Computed values

At the r²SCAN level, an O atom (bonded to 3 In and 1 Zn; 3.85 Å from the defect) at an O vacancy holding two H (charge +2; as one H on metal and a hydroxyl; the missing O was bonded to 1 In and 3 Zn; nearest metals Zn at 1.7 Å, In at 1.9 Å, Zn at 2.2 Å, Zn at 2.7 Å and In at 3.3 Å) in In-Zn-O in the amorphous phase (In:Zn at. ratio 1:2) (remark: such values missed their lab check; a learned potential made the glass) shows a ¹⁷O quadrupolar coupling constant C_Q of 1.36 MHz and a quadrupolar asymmetry parameter ηQ of 0.88.
At the r²SCAN level, an O atom (bonded to 3 Ga; 3.45 Å from the defect) at an O vacancy (charge +2; the missing O was bonded to 4 Ga; nearest metals Ga at 2.0 Å, Ga at 2.1 Å, Ga at 2.3 Å, Ga at 2.4 Å and Ga at 3.6 Å) in Ga-Zn-O in the amorphous phase (Ga:Zn at. ratio 5:1) (remark: such values missed their lab check; a learned potential made the glass) shows a ¹⁷O quadrupolar coupling constant C_Q of 5.44 MHz and a quadrupolar asymmetry parameter ηQ of 0.50.
According to HSE06 on r²SCAN geometries, an O atom (bonded to 1 In, 2 Ga and 1 Zn; 2.51 Å from the defect) at interstitial H (charge +1; as a hydroxyl; nearest metals Ga at 2.4 Å, Ga at 2.5 Å, Zn at 2.9 Å, In at 3.1 Å and Ga at 3.2 Å) in amorphous In-Ga-Zn oxide (In:Ga:Zn = 1:2:1) (remark: such values missed their lab check; a learned potential made the glass) has a ¹⁷O quadrupolar coupling constant C_Q of -2.30 MHz.
According to r²SCAN, an O atom (bonded to 1 In and 2 Ga at 1.81 to 2.10 Å) in amorphous In-Ga oxide (In:Ga = 1:2) (defect-free, quenched sample 4) (remark: such values missed their lab check; a learned potential made the glass) has a ¹⁷O quadrupolar coupling constant C_Q of 5.83 MHz and a quadrupolar asymmetry parameter ηQ of 0.41.
At the r²SCAN level, an O atom (bonded to 3 In and 1 Ga at 1.86 to 2.27 Å) in In-Ga-O in the amorphous phase (In:Ga at. ratio 3:1) (pristine structure from quench run 6) (remark: such values missed their lab check; a learned potential made the glass) shows a ¹⁷O quadrupolar coupling constant C_Q of -1.63 MHz and a quadrupolar asymmetry parameter ηQ of 0.39.
At the HSE06 on r²SCAN geometries level, an O atom (bonded to 2 In and 1 Ga; 3.98 Å from the defect) at an O vacancy holding one H (charge -1; as H on metal; the missing O was bonded to 1 In and 2 Ga; nearest metals Ga at 1.6 Å, Ga at 1.6 Å, In at 2.3 Å, In at 3.4 Å and Ga at 3.6 Å) in In-Ga-O in the amorphous phase (In:Ga at. ratio 1:1) (remark: such values missed their lab check; a learned potential made the glass; metals trap two of the electrons, and in HSE06 such forms are almost never as stable as charge +1) shows a ¹⁷O quadrupolar coupling constant C_Q of 6.11 MHz.
According to LAK on r²SCAN geometries, an O atom (bonded to 2 Ga and 1 Zn; 2.69 Å from the defect) at an O vacancy holding two H (charge 0; as two H on metals; the missing O was bonded to 3 Ga and 1 Zn; nearest metals Ga at 1.7 Å, Ga at 2.0 Å, Ga at 2.4 Å, Zn at 2.7 Å and Ga at 3.5 Å) in amorphous In-Ga-Zn oxide (In:Ga:Zn = 1:4:1) (remark: such values missed their lab check; a learned potential made the glass) has a ¹⁷O quadrupolar coupling constant C_Q of 4.54 MHz.
According to HSE06 on r²SCAN geometries, an O atom (bonded to 3 In and 1 Ga; 3.14 Å from the defect) at interstitial H (charge -1; as a hydroxyl; nearest metals In at 2.5 Å, Ga at 2.6 Å, In at 2.6 Å, In at 2.7 Å and In at 3.3 Å) in In-Ga-O in the amorphous phase (In:Ga at. ratio 2:1) (remark: such values missed their lab check; a learned potential made the glass; metals trap two of the electrons, and in HSE06 such forms are almost never as stable as charge +1) has a ¹⁷O quadrupolar coupling constant C_Q of -1.60 MHz.
At the HSE06 on r²SCAN geometries level, an O atom (bonded to 1 Ga and 3 Zn; 3.33 Å from the defect) at an O vacancy (charge 0; the missing O was bonded to 2 Ga and 1 Zn; nearest metals Ga at 1.5 Å, Ga at 1.7 Å, Zn at 2.0 Å, Zn at 3.5 Å and Ga at 3.6 Å) in amorphous phase of In-Ga-Zn-O with 1:1:2 cation stoichiometry (remark: such values missed their lab check; a learned potential made the glass) shows a ¹⁷O quadrupolar coupling constant C_Q of -2.99 MHz.
At the r²SCAN level, an O atom (bonded to 3 In and 1 Zn; to 4 In and 1 Zn without the defect; 3.62 Å from the defect) at an O vacancy holding one H (charge -1; as H on metal; the missing O was bonded to 4 In; nearest metals In at 1.9 Å, In at 2.0 Å, In at 2.3 Å, In at 2.9 Å and Zn at 3.7 Å) in In-Zn-O in the amorphous phase (In:Zn at. ratio 5:1) (remark: such values missed their lab check; a learned potential made the glass; it may ionize in a larger cell; metals trap two of the electrons, and in HSE06 such forms are almost never as stable as charge +1) shows a ¹⁷O quadrupolar coupling constant C_Q of -1.40 MHz and a quadrupolar asymmetry parameter ηQ of 0.45.
According to r²SCAN, an O atom (bonded to 1 Ga and 2 Zn; 3.82 Å from the defect) at an O vacancy holding one H (charge +1; as H on metal; the missing O was bonded to 1 In and 2 Ga; nearest metals Ga at 1.8 Å, In at 1.9 Å, Ga at 2.8 Å, Ga at 3.3 Å and Ga at 3.4 Å) in amorphous phase of In-Ga-Zn-O with 2:3:1 cation stoichiometry (remark: such values missed their lab check; a learned potential made the glass) has a ¹⁷O quadrupolar coupling constant C_Q of 4.51 MHz and a quadrupolar asymmetry parameter ηQ of 0.72.
According to r²SCAN, an O atom (bonded to 3 Ga; 1.93 Å from the defect) at an O vacancy (charge +2; the missing O was bonded to 3 Ga; nearest metals Ga at 1.8 Å, Ga at 2.1 Å, Ga at 2.4 Å, Ga at 2.8 Å and Ga at 3.3 Å) in a-Ga₂O₃ (remark: such values missed their lab check; a learned potential made the glass; the structure isn't a minimum in HSE06; includes a lasting rearrangement of the glass) has a ¹⁷O quadrupolar coupling constant C_Q of 6.01 MHz and a quadrupolar asymmetry parameter ηQ of 0.44.
At the r²SCAN level, an O atom (bonded to 2 In and 1 Zn; to 3 In and 1 Zn without the defect; 1.91 Å from the defect) at interstitial H (charge -1; as a hydroxyl; nearest metals Zn at 2.4 Å, In at 2.5 Å, Zn at 2.6 Å, In at 2.8 Å and In at 3.1 Å) in amorphous In-Zn oxide (In:Zn = 2:1) (remark: such values missed their lab check; a learned potential made the glass; metals trap two of the electrons, and in HSE06 such forms are almost never as stable as charge +1; includes a lasting rearrangement of the glass) shows a ¹⁷O quadrupolar coupling constant C_Q of 2.46 MHz and a quadrupolar asymmetry parameter ηQ of 0.71.
At the LAK on r²SCAN geometries level, an O atom (bonded to 4 Zn; 3.44 Å from the defect) at an O vacancy (charge 0; the missing O was bonded to 1 Ga and 3 Zn; nearest metals Zn at 1.4 Å, Ga at 1.6 Å, Zn at 2.4 Å, Zn at 2.6 Å and Zn at 3.3 Å) in amorphous phase of In-Ga-Zn-O with 1:3:6 cation stoichiometry (remark: such values missed their lab check; a learned potential made the glass; includes a lasting rearrangement of the glass) shows a ¹⁷O quadrupolar coupling constant C_Q of -1.72 MHz.
At the HSE06 on r²SCAN geometries level, an O atom (bonded to 2 In and 2 Zn; 3.37 Å from the defect) at an O vacancy holding two H (charge 0; as two H on metals; the missing O was bonded to 4 In; nearest metals In at 2.2 Å, In at 2.3 Å, In at 2.4 Å, In at 2.8 Å and Zn at 3.0 Å) in amorphous In-Ga-Zn oxide (In:Ga:Zn = 2:1:3) (remark: such values missed their lab check; a learned potential made the glass; the sign means little, as η is near 1) shows a ¹⁷O quadrupolar coupling constant C_Q of -1.65 MHz.
According to r²SCAN, an O atom (bonded to 2 In, 1 Ga and 1 Zn at 1.98 to 2.25 Å) in amorphous phase of In-Ga-Zn-O with 4:1:1 cation stoichiometry (pristine structure from quench run 5) (remark: such values missed their lab check; a learned potential made the glass; the sign means little, as η is near 1) has a ¹⁷O quadrupolar coupling constant C_Q of -2.46 MHz and a quadrupolar asymmetry parameter ηQ of 0.92.
At the r²SCAN level, an O atom (bonded to 4 Zn at 1.91 to 2.22 Å) in In-Zn-O in the amorphous phase (In:Zn at. ratio 1:5) (pristine structure from quench run 3) (remark: such values missed their lab check; a learned potential made the glass) shows a ¹⁷O quadrupolar coupling constant C_Q of 2.25 MHz and a quadrupolar asymmetry parameter ηQ of 0.76.
At the r²SCAN level, an O atom (bonded to 3 Ga at 1.86 to 1.94 Å) (the lower in coupling of 2 such) in In-Ga-O in the amorphous phase (In:Ga at. ratio 1:5) (pristine structure from quench run 7) (remark: such values missed their lab check; a learned potential made the glass) shows a ¹⁷O quadrupolar coupling constant C_Q of 5.15 MHz and a quadrupolar asymmetry parameter ηQ of 0.27.
At the HSE06 on r²SCAN geometries level, an O atom (bonded to 4 In; 3.83 Å from the defect) at interstitial H (charge +1; as a hydroxyl; nearest metals Zn at 2.5 Å, Zn at 2.5 Å, In at 2.7 Å, In at 3.0 Å and In at 3.0 Å) in In-Zn-O in the amorphous phase (In:Zn at. ratio 1:1) (remark: such values missed their lab check; a learned potential made the glass) shows a ¹⁷O quadrupolar coupling constant C_Q of 2.70 MHz.
At the HSE06 on r²SCAN geometries level, an O atom (bonded to 4 In; 3.13 Å from the defect) at interstitial H (charge +1; as a hydroxyl; nearest metals In at 2.6 Å, In at 2.7 Å, In at 2.8 Å, In at 2.9 Å and In at 2.9 Å) in amorphous In2O3 (remark: such values missed their lab check; a learned potential made the glass; the sign means little, as η is near 1) shows a ¹⁷O quadrupolar coupling constant C_Q of -1.82 MHz.
According to HSE06 on r²SCAN geometries, an O atom (bonded to 1 Ga and 2 Zn; to 1 Ga and 3 Zn without the defect; 2.95 Å from the defect) at an O vacancy (charge +2; the missing O was bonded to 2 Ga and 1 Zn; nearest metals Zn at 2.4 Å, Ga at 2.5 Å, Ga at 2.8 Å, Ga at 2.9 Å and Zn at 3.3 Å) in amorphous Ga-Zn oxide (Ga:Zn = 2:1) (remark: such values missed their lab check; a learned potential made the glass) has a ¹⁷O quadrupolar coupling constant C_Q of 5.02 MHz.
At the r²SCAN level, an O atom (bonded to 3 Ga; 2.80 Å from the defect) at an O vacancy holding two H (charge +2; as one H on metal and a hydroxyl; the missing O was bonded to 2 Ga and 1 Zn; nearest metals Ga at 1.7 Å, Zn at 2.0 Å, Ga at 2.9 Å, Zn at 3.0 Å and Ga at 3.3 Å) in amorphous Ga-Zn oxide (Ga:Zn = 1:5) (remark: such values missed their lab check; a learned potential made the glass) shows a ¹⁷O quadrupolar coupling constant C_Q of 5.15 MHz and a quadrupolar asymmetry parameter ηQ of 0.82.
According to HSE06 on r²SCAN geometries, an O atom (bonded to 2 Ga and 1 Zn at 1.85 to 2.07 Å) in amorphous phase of In-Ga-Zn-O with 3:2:1 cation stoichiometry (pristine structure from quench run 5) (remark: such values missed their lab check; a learned potential made the glass) has a ¹⁷O quadrupolar coupling constant C_Q of 5.91 MHz.
According to LAK on r²SCAN geometries, an O atom (bonded to 2 Ga and 1 Zn; 2.50 Å from the defect) at interstitial H (charge +1; as a hydroxyl; nearest metals Ga at 2.3 Å, Zn at 2.4 Å, Zn at 2.5 Å, Ga at 2.7 Å and Ga at 2.8 Å) in Ga-Zn-O in the amorphous phase (Ga:Zn at. ratio 1:1) (remark: such values missed their lab check; a learned potential made the glass) has a ¹⁷O quadrupolar coupling constant C_Q of 4.12 MHz.